{"compound": "Au4 Ga3 La2 Sb1", "space_group": "No. 115", "system": "arsenic-on-antimony substitution, 1 out of 4", "method": "PBEsol", "DOS within ~0.4 eV of E_F [states/eV per atom]": 0.501}
{"compound": "Cr8 Ga1 Ta3", "space_group": "No. 156", "system": "molybdenum-on-chromium substitution (site 2 of 4), 1 out of 24", "method": "PBEsol", "DOS within ~0.4 eV of E_F [states/eV per atom]": 0.823}
{"compound": "Li1 O3 Ru1", "space_group": "No. 167", "system": "magnesium-on-lithium substitution, 1 out of 8", "method": "LDA", "remark": "doubtful: a missing or small moment may come from starting with too little spin, or none", "DOS within ~0.4 eV of E_F [states/eV per atom]": 0.619}
{"compound": "MnPdTe2", "space_group": "R3m", "method": "r2SCAN+rVV10", "DOS within ~0.4 eV of E_F [states/eV per atom]": 0.483, "degree of spin polarisation around E_F [%]": 25.76, "maximum site-projected spin moment [Bohr magnetons]": 4.103}
{"compound": "Co1 Ni4 Rh2 Ru5", "space_group": "No. 8", "method": "r2SCAN+rVV10", "DOS within ~0.4 eV of E_F [states/eV per atom]": 1.190, "degree of spin polarisation around E_F [%]": -7.13, "maximum site-projected spin moment [Bohr magnetons]": 1.982}
{"compound": "Ge4 Mo1 Ti1", "space_group": "No. 12", "system": "scandium-on-titanium substitution, 1 out of 6", "method": "r2SCAN+D3(BJ)", "DOS within ~0.4 eV of E_F [states/eV per atom]": 0.374}
{"compound": "Co3 Ru1 Si8", "space_group": "No. 69", "system": "neutral ruthenium on the silicon site, supercell of 24 atoms", "method": "HSE06", "DOS within ~0.4 eV of E_F [states/eV per atom]": 0.304}
{"compound": "Cu3 La1 O12 Ru4", "space_group": "No. 204", "system": "nitrogen-on-oxygen substitution, 1 out of 24", "method": "r2SCAN", "DOS within ~0.4 eV of E_F [states/eV per atom]": 0.679}
{"compound": "Ta15BiGa8C8", "space_group": "P3m1", "method": "TM", "DOS within ~0.4 eV of E_F [states/eV per atom]": 0.355}
{"compound": "Hf4ZnInC2", "space_group": "P-6m2", "system": "neutral Hf-on-Zn antisite, 32-atom cell", "method": "PBEsol", "DOS within ~0.4 eV of E_F [states/eV per atom]": 0.385}
{"compound": "Sc3RhCu2Al3", "space_group": "P-62m", "method": "WC", "DOS within ~0.4 eV of E_F [states/eV per atom]": 0.734}
{"compound": "La6As2P3S", "space_group": "C2/m", "system": "neutral As-on-P antisite (site 2 of 2), 36-atom cell", "method": "PBEsol", "DOS within ~0.4 eV of E_F [states/eV per atom]": 0.229}
{"compound": "Al3 Cu2 Pt1 Zr3", "space_group": "No. 157", "system": "neutral copper vacancy, supercell of 27 atoms", "method": "MS-PBEl", "DOS within ~0.4 eV of E_F [states/eV per atom]": 0.608}
{"compound": "C3 Cu2 S3", "space_group": "No. 2", "system": "antimony-on-carbon substitution (site 1 of 3), 1 out of 12", "method": "PBEsol", "DOS within ~0.4 eV of E_F [states/eV per atom]": 0.275}
{"compound": "Cu1 Hf1 Pd1 Pt1", "space_group": "No. 119", "system": "neutral palladium on the platinum site, supercell of 32 atoms", "method": "r2SCAN", "DOS within ~0.4 eV of E_F [states/eV per atom]": 0.343}
{"compound": "Cu1 Sb3 Zr5", "space_group": "No. 193", "system": "sodium-on-zirconium substitution (8-fold site), 1 out of 20", "method": "PBEsol", "DOS within ~0.4 eV of E_F [states/eV per atom]": 0.567}